When a single N-for-O substitution in an amorphous oxide with cation composition In:Ga:Zn = 5:1:6 (O site with d(O–Ga) = 1.84 Å and d(O–In) = 2.06, 2.16 Å in the defect-free cell) is calculated with HISS (remark: a learned potential made the glass; not checked against measurements, and a related check on crystals missed; one site in one model), the (+1/-1) transition level below the conduction band is 1.36 eV and the (+1/-1) transition level above the valence band is 1.76 eV.

When H atom occupying the N lattice site of a freestanding h-BN single layer is calculated with DFT-HSE06 (remark: the conduction band edge is a weakly bound state; such values missed their lab check), the (+2/+1) double donor level below the conduction band is 6.17 eV, the (+1/0) donor level below the conduction band is 5.51 eV and the (0/-1) acceptor level below the conduction band is 0.17 eV.

We ran DFT-HSE06 on F on O's site in amorphous Ga-Zn oxide (Ga:Zn = 2:1) (at an O site originally bonded to Ga at 1.85 Å, Ga at 1.90 Å, Ga at 1.90 Å) (remark: a learned potential made the glass; not checked against measurements; one site in one model) and found that its (+1/-1) transition level below the conduction band is -0.08 eV.

We ran HISS on interstitial O in amorphous Ga-Zn oxide (Ga:Zn = 5:1) (at a site where it rests at charge 0 as a peroxide ion, with O bonded to Ga at 1.84 Å, and O bonded to Ga at 1.87 Å, Ga at 1.93 Å) (remark: a learned potential made the glass; not checked against measurements, and a related check on crystals missed; one site in one model) and found that its (0/-2) transition level below the conduction band is 2.13 eV and its (0/-2) transition level above the valence band is 2.22 eV.

We ran DFT-HSE06 on O at an interstitial site in amorphous In-Ga oxide (In:Ga = 2:1 at. ratio) (site with a peroxide configuration at q = 0, O–Ga = 2.07 Å and O–In = 2.31, 2.55 Å on one O, O–In = 2.14, 2.19 Å on the other) (remark: a learned potential made the glass; not checked against measurements, and a related check on crystals missed; the RPA puts such levels lower in energy; one site in one model) and found that its (0/-2) transition level below the conduction band is 0.68 eV.

When O vacancy in amorphous In–Ga–Zn–O with a cation ratio In:Ga:Zn of 2:1:1 (site average) is calculated with DFT-r2SCAN (remark: a learned potential made the glass; not checked against measurements; the RPA puts such levels lower in energy; some of its traps are shallow in r2SCAN, and may ionise in a larger cell), the (+2/0) transition level below the conduction band is -0.44 eV, the E_c − E(+2/0), both charge states taken after any downhill hop is -0.61 eV and the (+2/0) level depth below E_C, both charge states fixed at one site is -0.21 eV.

When H_i defect in amorphous In-Ga-Zn oxide, cation ratio In:Ga:Zn = 1:2:1 (171-atom supercell, sample 8) is calculated with DD-PBE0 (remark: a learned potential made the glass; not checked against measurements), the (+1/-1) transition level below the conduction band minimum (most stable site for each charge state, hydride only for charge -1) is -0.03 eV and the depth of the thermodynamic transition level ε(+1/-1) below the CBM, using the most stable site for each charge is 0.29 eV.

We ran DFT-r2SCAN on an interstitial O2 molecule in 2:1:3 amorphous In-Ga-Zn oxide (ratio In:Ga:Zn) (at a site beside a void where it rests at charge 0 as a triplet O2 molecule, with O bonded to Zn at 2.29 Å, and O bonded to In at 2.55 Å) (remark: a learned potential made the glass; not checked against measurements, and a related check on crystals missed; one site in one model) and found that its (0/-1) acceptor level below the conduction band is 0.80 eV.

When O vacancy in amorphous In–Ga–Zn–O with a cation ratio In:Ga:Zn of 5:1:3 (168-atom supercell, sample 6) is calculated with DD-PBE0 (remark: a learned potential made the glass; not checked against measurements), the depth of the thermodynamic transition level ε(+2/0) below the CBM, using the most stable site for each charge is -0.30 eV.

We ran DD-PBE0 on a substitutional nitrogen impurity (N_O) in an amorphous oxide of In and Ga in the atomic ratio 1:1 (on a threefold-coordinated O site with Ga (1.90, 1.92 Å) and In (2.24 Å) neighbors in the pristine host) (remark: a learned potential made the glass; not checked against measurements, and a related check on crystals missed; one site in one model; may include the glass's own relaxation; includes a lasting rearrangement of the glass) and found that its (+1/-1) transition level below the conduction band is 1.09 eV and its (+1/-1) transition level above the valence band is 2.48 eV.

We ran HISS on interstitial O in amorphous In-Ga-Zn oxide (In:Ga:Zn = 4:2:3) (at a site where it rests at charge 0 as a peroxide ion, with O bonded to Ga at 1.89 Å, Zn at 2.09 Å, and O bonded to Ga at 2.05 Å, Zn at 2.25 Å, In at 2.40 Å) (remark: a learned potential made the glass; not checked against measurements, and a related check on crystals missed; one site in one model) and found that its (0/-2) transition level below the conduction band is 1.05 eV and its (0/-2) transition level above the valence band is 2.09 eV.

When a single N-for-O substitution in an amorphous oxide with cation composition In:Ga:Zn = 1:4:1 (O site, originally CN = 3 with r(O–Ga) = 1.85, 1.91, 2.01 Å) is calculated with DFT-r2SCAN (remark: a learned potential made the glass; not checked against measurements, and a related check on crystals missed; a single hole may be bound too weakly; one site in one model), the (+1/0) donor level below the conduction band is 0.36 eV, the (0/-1) acceptor level below the conduction band is 0.54 eV, the (+1/0) donor level above the valence band is 1.19 eV and the (0/-1) acceptor level above the valence band is 1.01 eV.

When O_i defect in amorphous In-Ga-Zn oxide, cation ratio In:Ga:Zn = 4:1:1 (site average) is calculated with DFT-HSE06 (remark: a learned potential made the glass; not checked against measurements, and a related check on crystals missed; the RPA puts such levels lower in energy), the (0/-2) transition level below the conduction band is 0.71 eV.

We ran DFT-r2SCAN on a-InGaZnO4 (cooled at 270 K/ps) with interstitial O (at a site where it rests at charge 0 as a peroxide ion, with O bonded to Ga at 1.90 Å, Ga at 2.04 Å, and O bonded to In at 2.31 Å, Zn at 2.31 Å, In at 2.63 Å) (remark: a learned potential made the glass; not checked against measurements, and a related check on crystals missed; a single hole may be bound too weakly; one site in one model) and found that its (0/-1) acceptor level below the conduction band is 0.61 eV, its (-1/-2) double acceptor level below the conduction band is 0.88 eV, its (0/-1) acceptor level above the valence band is 0.72 eV and its (-1/-2) double acceptor level above the valence band is 0.45 eV.

When a substitutional chlorine impurity (Cl_O) in an amorphous oxide of Ga and Zn in the atomic ratio 1:5 (on a fourfold-coordinated O site with Zn neighbors at 1.96, 2.00, 2.02 and 2.03 Å in the defect-free host) is calculated with DD-PBE0 (remark: a learned potential made the glass; not checked against measurements; one site in one model; the ion has left its site, so it's more like an interstitial near a neutral vacancy), the (+1/-1) transition level below the conduction band is -0.59 eV.

When O at an interstitial site in amorphous Ga-Zn oxide (Ga:Zn = 1:2 at. ratio) (at a site where it rests at charge 0 as a peroxide ion, with O bonded to Zn at 1.97 Å, Zn at 2.04 Å, Zn at 2.20 Å, and O bonded to Zn at 2.01 Å, Ga at 2.20 Å, Zn at 2.50 Å) is calculated with HSE06 (relaxed in HSE06) (remark: a learned potential made the glass; not checked against measurements, and a related check on crystals missed; the RPA puts such levels lower in energy; one site in one model; includes a lasting rearrangement of the glass), the (0/-2) transition level below the conduction band is 0.93 eV.

We ran DFT-r2SCAN on a single N-for-O substitution in an amorphous oxide with cation composition In:Ga:Zn = 1:3:2 (O site with d(O–Ga) = 1.85 Å and d(O–In) = 2.09, 2.09 Å in the defect-free cell) (remark: a learned potential made the glass; not checked against measurements, and a related check on crystals missed; the RPA puts such levels lower in energy; one site in one model) and found that its (+1/-1) transition level below the conduction band is 0.49 eV.

We ran HSE06 (relaxed in HSE06) on (O2)_i in a-InZnO (In:Zn = 5:1) (void-adjacent site where it sits as triplet O2 in charge state 0, neither O bonded to a metal) (remark: a learned potential made the glass; not checked against measurements, and a related check on crystals missed; one site in one model) and found that its (0/-1) acceptor level below the conduction band is 0.04 eV.

When a single F-for-O substitution in an amorphous oxide with cation composition In:Ga:Zn = 1:1:2 (O site with d(O–Ga) = 1.82 Å and d(O–Zn) = 1.96, 1.97 Å in the defect-free cell) is calculated with DD-PBE0 (remark: a learned potential made the glass; not checked against measurements; one site in one model), the (+1/-1) transition level below the conduction band is -0.59 eV.

We ran HISS on a substitutional nitrogen impurity (N_O) in an amorphous oxide of In and Zn in the atomic ratio 1:1 (on a fourfold-coordinated O site with In neighbors at 2.08, 2.09, 2.26 and 2.33 Å in the defect-free host) (remark: a learned potential made the glass; not checked against measurements, and a related check on crystals missed; a single hole may be bound too weakly; one site in one model; includes a lasting rearrangement of the glass) and found that its (0/-1) acceptor level below the conduction band is 0.88 eV and its (0/-1) acceptor level above the valence band is 1.97 eV.

We ran DD-PBE0 on a single N-for-O substitution in an amorphous oxide with cation composition In:Ga:Zn = 2:3:1 (site average) (remark: a learned potential made the glass; not checked against measurements, and a related check on crystals missed) and found that its (+1/-1) transition level below the conduction band is 1.46 eV and its (+1/-1) transition level above the valence band is 2.19 eV.

When O_i defect in amorphous In-Ga-Zn oxide, cation ratio In:Ga:Zn = 1:3:6 (at a site where it rests at charge 0 as a peroxide ion, with O bonded to Zn at 2.04 Å, In at 2.27 Å, Zn at 2.34 Å, and O bonded to Zn at 1.99 Å, Zn at 2.12 Å) is calculated with DFT-r2SCAN (remark: a learned potential made the glass; not checked against measurements, and a related check on crystals missed; the RPA puts such levels lower in energy; one site in one model), the (0/-2) transition level below the conduction band is 0.86 eV.

When single hydrogen atom at an oxygen vacancy site in amorphous In-Ga-Zn oxide, cation ratio In:Ga:Zn = 3:1:1 (site average) is calculated with DFT-r2SCAN (remark: a learned potential made the glass; not checked against measurements; the RPA puts such levels lower in energy; leaves out sites that trap nothing, so probably too deep for the whole film; some of its traps are shallow in r2SCAN, and may ionise in a larger cell), the (+1/-1) transition level below the conduction band is -1.20 eV and the E_c − E(+1/-1), both charge states taken after any downhill hop is -1.31 eV.

We ran HISS on N on O's site in amorphous In-Zn oxide (In:Zn = 1:3) (at an O site originally bonded to Zn at 1.95 Å, Zn at 1.99 Å, Zn at 2.04 Å, In at 2.08 Å) (remark: a learned potential made the glass; not checked against measurements, and a related check on crystals missed; a single hole may be bound too weakly; one site in one model; may include the glass's own relaxation) and found that its (+1/0) donor level below the conduction band is 0.69 eV, its (0/-1) acceptor level below the conduction band is 1.10 eV, its (+1/0) donor level above the valence band is 2.25 eV and its (0/-1) acceptor level above the valence band is 1.85 eV.